- W/o-Hf₀.₅Zr₀.₅O₂/W stack in short circuit ((001)-oriented Pca2_1 film, (110)-oriented metal), film: 10 cation layers, ordered alloy, single domain, electrodes: BCC W strained to film, interfaces: abrupt, polarization reference: cubic fluorite: PBEsol on r2SCAN+rVV10 geometries (remark: not checked against measurements) internal electric field along the film normal (positive along the polarization) 1.5 MV/cm